Formula; Symmetry; System; Method; Remark; Result; experimental value
TaW2S4Se2; Cm; neutral Se vacancy (next to 1 Ta and 2 W), 27-atom cell, from the pure elements; MACE-MPA-0 (machine-learned potential); doubtful: it includes the strain energy of another functional's geometry; E_f 2.3 eV; -
Sr6V4AsO15; R3m; -; DFT (r2SCAN); -; "unit-cell parameter a 5.631 Å; unit-cell parameter c 42.19 Å"; -
Ba2CaRuO6; I4/m; -; hybrid DFT (HSE06); not the ground state; "DOS near EF (about ±0.4 eV) 0.095 states/eV per atom; spin polarisation in the vicinity of the Fermi level 84.73 %; maximum site-projected spin moment 1.188 μ_B"; -
MgHf2C(11-20); R-3m; 4.9 Å film; DFT (r2SCAN); -; E_vac − EF 3.4 eV; -
CuGe2P3(010); Cc; 17.0 Å film; HSEsol; -; computed direct band gap 0.931 eV; bulk CuGe2P3 (E1, F-43m): optical gap = 0.9 eV (powder, 300 K, diffuse reflection)
strontium stannate; Imma; Ag-on-Sn substitution, 12.5% Ag; r²SCAN+rVV10; -; "total magnetic moment per cell 1 μ_B; maximum site-projected spin moment 0.330 μ_B"; -
MoGeSi; P4/nmm; -; PET-OMat-S (machine-learned potential); -; "C44 108.5 GPa; VRH Poisson's ratio 0.226; aggregate compressional wave velocity VP 6.521 km s⁻¹; polycrystalline transverse sound velocity 3.878 km s⁻¹; Debye temperature from elastic constants 515.8 K"; -
CsYbI3(001); Pnma; 12.5 Å film; DFT (PBEsol); -; computed energy gap 0.9 eV; -
In5N2P2Sb; I-4m2; (100) surface, 7.8 Å film; PET-OMAD-S (machine-learned potential); -; surface energy σ 0.6 J m-2; -
Mg4STe3; Pmm2; neutral Te vacancy (site 1 of 2), 32-atom cell; hybrid DFT (HSE06); -; "average nearest-neighbor outward relaxation at the defect site -0.336 Å; largest displacement of a host atom 0.572 Å"; -
TaNb14Mo; P4/mmm; neutral N at an interstitial site, 32-atom cell; hybrid DFT (HSE06); -; DOS near EF (about ±0.4 eV) 0.932 states/eV per atom; -
SrZn4O5; C2/m; -; DFT (PBEsol); -; formation energy from the elements -1.6 eV per atom; -